* NaLi3Si4O10 (space group C2/m): r2SCAN+rVV10 average volume per atom 11.7 Å³ per atom
* Co$_8$OsO$_4$(SO$_4$)$_7$ (space group Cmm2, no. 35): r2SCAN+U density 4.24 g/cm^3
* Nd$_3$Si$_6$N$_{11}$ (space group P$\bar{4}$2$_1$m, no. 113): HSE (remark: 4f levels left out) calculated smallest direct gap 2.97 eV
* ZrTi$_2$Ta$_2$MoO$_{14}$ (space group P2$_1$/m, no. 11): HSE calculated smallest direct gap 3.32 eV